Crystal & Space group & Theory & Remark & Net magnetic moment [μB per atom] \\
\hline
Pt$_2$Bi$_3$Sb & P2$_1$, no. 4 & vdW-DF-cx & - & 0.00 \\
α-Bi$_2$O$_2$(SeO$_3$) & - & r2SCAN+D4 & - & 0.00 \\
Bi$_2$MoO$_6$ & Pca2$_1$, no. 29 & r2SCANh & - & 0.00 \\
Na$_2$AuAs & Cmcm, no. 63 & r²SCAN & - & 0.00 \\
MnPd$_3$Ge$_2$ & Pmc2$_1$, no. 26 & r²SCAN & - & 0.67 \\
NdVO4 & I41/amd & r²SCAN & 4f moments left out & 0.00 \\
RbNaCd$_3$O$_4$ & Cm, no. 8 & r²SCAN & - & 0.00 \\
NiPdTe & Pnma & r2SCAN+rVV10 & - & 0.00 \\
BiAs$_2$S$_4$ & P1, no. 1 & r2SCAN+rVV10 & - & 0.00 \\
BaPd$_2$Al & Pmmn, no. 59 & r²SCAN & - & 0.00 \\
B27 TiSi & - & r²SCAN & - & 0.00 \\
FeB-type YPt & - & r2SCAN+rVV10 & - & 0.00 \\
YSe$_5$ & Cmcm, no. 63 & r2SCAN+rVV10 & - & 0.00 \\
CaLaMgSbO6 & P21 & r2SCANh & - & 0.00 \\
ZrNbC$_2$ & C2/m, no. 12 & r²SCAN & - & 0.00 \\
moncheite (PtTe$_2$) & - & vdW-DF3-opt2 & - & 0.00 \\
SrCe(PO4)2 & C2/m & r2SCAN+rVV10 & - & 0.00 \\
Ca$_3$Pd$_2$Bi$_3$ & Cmcm, no. 63 & r²SCAN & - & 0.00 \\
Zr$_4$CuGe & P4/mcc, no. 124 & r²SCAN & - & 0.00 \\
CrSbO$_4$ & I4$_1$md, no. 109 & r²SCAN & - & 0.00 \\
Ca$_3$WO$_6$ & P2$_1$/c, no. 14 & HSE & - & 0.00 \\
Th$_3$Ru$_2$Al$_4$ & P$\bar{6}$, no. 174 & r²SCAN & - & 0.00 \\
Ca$_5$In$_2$As$_6$ & Pbam, no. 55 & r2SCAN+rVV10 & - & 0.00 \\
ordered BeSn$_{0.5}$Si$_{0.5}$As$_2$ & I$\bar{4}$, no. 82 & r²SCAN & - & 0.00 \\
SiS & Cmc21 & rev-vdW-DF2 & - & 0.00 \\
α-Ti$_2$Se & - & r2SCAN+rVV10 & - & 0.00 \\
CaPr$_2$In$_3$ & P4/mmm, no. 123 & r²SCAN & 4f moments left out & 0.00 \\
MgTi2O2(PO4)2 & P21/c & r2SCAN+U & - & 0.00 \\
SrAl$_{12}$O$_{19}$ & P6$_3$mc, no. 186 & r²SCAN & - & 0.00 \\
FeSn$_3$ & Cmce, no. 64 & r²SCAN & - & 0.56 \\
Bi$_4$Ta$_2$O$_{11}$ & P$\bar{1}$, no. 2 & r2SCAN+rVV10 & - & 0.00 \\
KErTe$_2$ & R$\bar{3}$m, no. 166 & r²SCAN & 4f moments left out & 0.00 \\